First-principles data

VASP (PBE) gives the type-B NiSi2/Si interface with 1/3 ML Al in plane 1 and a doping concentration of 3 × 10²⁰ cm⁻³ an n-type SBH of 0.479 eV, a Fermi-level penetration into the slab's own bands of 0.00 eV and a log10 of the p-type specific contact resistance of -9.07 Ω cm².